First-principles data

* Hf5Si3 (P63/mcm), Zn substituting for Si, 1 in 12: r2SCAN-L (remark: doubtful: it includes the strain energy of another functional's geometry) substitution energy 1.37 eV
* Pb₇S₅Se₂ (No. 12), indium incorporated on the lead sublattice (InPb) (site 1 of 4), 1 in every 21 substituted: GGA-PBEsol substitution energy 0.54 eV